Calculated properties

Hg₂GeSiP₄ in #82 was studied in hybrid DFT (HSE06), where its magnetic moment equals 0.00 Bohr magnetons per atom.
Within DFT (r2SCAN), rock salt titanium(IV) carbide in #225 is found to have a r2SCAN square-wire resistivity ρ (w = 8 nm, T = 300 K) of 31.8 uOhm cm.
Within r²SCANh, BaCaTi₂O₆ in #123 is found to have a high-frequency relative permittivity of 5.39, a wavenumber of the lowest optical phonon at the Γ point of -152 cm⁻¹ and a highest phonon frequency at Γ with the non-analytical term correction of 875 cm⁻¹.
Within r²SCAN+rVV10, Y₃Au₄Zn₂ in #38 is found to have an incompressibility of 103 GPa.
CaNiRuB₂ in #15 was studied in DFT (r2SCAN), where its width of the spectral range with hyperbolic behavior equals 0.00 eV, its chroma √(a*² + b*²) equals 7, its color coordinate L* equals 75, its CIELAB red–green component equals -1, its b* value equals 7 and its lowest plasma energy ħω_p over all polarisations equals 2.51 eV.
Within Boltzmann equation in r²SCAN+rVV10, HgCdTe₂ in #115 is found to have a ratio of largest to smallest principal lattice thermal conductivity at room temperature from the phonon Boltzmann equation at the r²SCAN level of 1.11, a r2SCAN BTE phonon thermal conductivity κph in the direction of poorest heat conduction at room temperature of 0.78 W m-1 K-1, a mean phonon Γ/ω (r2SCAN+vdW, 300 K) of 6.0 % and a Tr(κL)/3 at room temperature from DFT (r2SCAN) and the Boltzmann transport equation of 0.84 W m-1 K-1.
the (112) scheelite zirconium orthogermanate surface was studied in r²SCAN+rVV10, where its E_surf equals 1.70 J m-2.
Ti₂SiC MAX phase was studied in r²SCAN, from the Fermi surface, where its mean intraband plasma frequency equals 4.78 eV.